Calculated properties

- Ti3Pt2NiSi3 in Imm2, #44, V(Si)[0] defect (next to 2 Ni, 2 Pt and 6 Ti), 36-atom cell, chemical potentials of the pure elements: HSE06 (remark: doubtful: it includes the strain energy of another functional's geometry) formation energy 5.0 eV
- Cs2K2CdP2 in R-3m, #166, K(Cs)[0] defect, 49-atom cell, chemical potentials of the pure elements: r2SCAN formation energy 0.1 eV
- cubic Laves phase PuAl2, Al(Pu)[0] defect, plutonium-rich, 24 atoms/cell: MACE-MPA-0 (machine-learned potential) formation energy 1.9 eV
- tavorite LiCoSO4F, V(Li)[0] defect, 32-atom cell, chemical potentials of the pure elements: r2SCAN+rVV10 (remark: doubtful: it includes the strain energy of another functional's geometry) formation energy 4.1 eV